Computed values

Calculations on the gas-phase insertion WF6 + GeH2 → W(GeH2F)F5 with ωB97M-V//ωB97X-D3(BJ) (remark: this method missed its lab check on transition metals' reaction enthalpies) yield a reaction enthalpy at 298 K of -61.9 kJ/mol, a Gibbs energy of reaction at 100 °C and 1 bar of -13.0 kJ/mol, a Gibbs energy of reaction at 200 °C and 1 bar of 1.0 kJ/mol, a Gibbs energy of reaction at 300 °C and 1 bar of 14.9 kJ/mol and a Gibbs energy of reaction at 400 °C and 1 bar of 28.8 kJ/mol.

With r²SCAN-D4//ωB97X-D3(BJ), we obtain for the gas-phase formation of PH2SiCl3 and HCl from SiCl4 and PH3 by protonolysis a reaction enthalpy at 298 K of 64.2 kJ/mol.

Calculations on the gas-phase protolysis WO2Cl2 + HN(CH3)2 → WO2(N(CH3)2)Cl + HCl with PW6B95-D3(BJ)//ωB97X-D3(BJ) (remark: the same calculation in ωB97M-V missed its lab check on transition metals' reaction enthalpies) yield a reaction enthalpy at 298 K of 9.6 kJ/mol.

With PBE0-D3(BJ)//ωB97X-D3(BJ), we obtain for the gas-phase formation of RuOCl2F2 and HF from RuOClF3 and HCl by protonolysis (remark: the same calculation in ωB97M-V missed its lab check on transition metals' reaction enthalpies) a reaction enthalpy at 298 K of -44.7 kJ/mol.

With ωB97M-V//ωB97X-D3(BJ), we obtain for the gas-phase ligand exchange SnHCl + BH3 → SnH2 + BH2Cl (remark: not checked against measurements) a reaction enthalpy at 298 K of 34.6 kJ/mol, a Gibbs energy of reaction at 100 °C and 1 bar of 33.9 kJ/mol, a Gibbs energy of reaction at 200 °C and 1 bar of 33.8 kJ/mol, a Gibbs energy of reaction at 300 °C and 1 bar of 33.6 kJ/mol and a Gibbs energy of reaction at 400 °C and 1 bar of 33.5 kJ/mol.

With ωB97M-V//ωB97X-D3(BJ), we obtain for the vapor-phase conversion of RhF6 and GeH4 into RhHF5 and GeH3F by exchange of ligands (remark: not checked against measurements; a species has a lower, rearranged form) a reaction enthalpy at 298 K of -127.3 kJ/mol, a Gibbs energy of reaction at 100 °C and 1 bar of -148.0 kJ/mol, a Gibbs energy of reaction at 200 °C and 1 bar of -153.2 kJ/mol, a Gibbs energy of reaction at 300 °C and 1 bar of -158.4 kJ/mol and a Gibbs energy of reaction at 400 °C and 1 bar of -163.5 kJ/mol.

Calculations on the gas-phase protolysis HfF4 + (CH3)2NNH2 → Hf(CH3N(CH3)NH)F3 + HF with r²SCAN-D4//ωB97X-D3(BJ) (remark: the same calculation in ωB97M-V missed its lab check on transition metals' reaction enthalpies) yield a reaction enthalpy at 298 K of 56.7 kJ/mol.

With PW6B95-D3(BJ)//ωB97X-D3(BJ), we obtain for the gas-phase formation of WF4I2 and HF from WF5I and HI by protonolysis (remark: the same calculation in ωB97M-V missed its lab check on transition metals' reaction enthalpies) a reaction enthalpy at 298 K of 28.8 kJ/mol.

Calculations on the gas-phase protolysis SiBr4 + H2O2 → SiBr3OOH + HBr with PW6B95-D3(BJ)//ωB97X-D3(BJ) yield a reaction enthalpy at 298 K of -7.4 kJ/mol.

Calculations on the gas-phase formation of Ti(OH)3Cl and HCl from Ti(OH)2Cl2 and H2O by protonolysis with CCSD(T)//ωB97X-D3(BJ) (remark: the same calculation in ωB97M-V missed its lab check on transition metals' reaction enthalpies) yield a reaction enthalpy at 298 K of 20.1 kJ/mol.

Calculations on the gas-phase formation of GaI3 and CH4 from Ga(CH3)I2 and HI by protonolysis with r²SCAN-D4//ωB97X-D3(BJ) yield a reaction enthalpy at 298 K of -123.4 kJ/mol.

Calculations on the vapor-phase conversion of TiBr4 and In(CH3)3 into Ti(CH3)Br3 and In(CH3)2Br by exchange of ligands with ωB97M-V//ωB97X-D3(BJ) (remark: not checked against measurements) yield a reaction enthalpy at 298 K of -29.6 kJ/mol, a Gibbs energy of reaction at 100 °C and 1 bar of -33.3 kJ/mol, a Gibbs energy of reaction at 200 °C and 1 bar of -35.1 kJ/mol, a Gibbs energy of reaction at 300 °C and 1 bar of -37.0 kJ/mol and a Gibbs energy of reaction at 400 °C and 1 bar of -39.0 kJ/mol.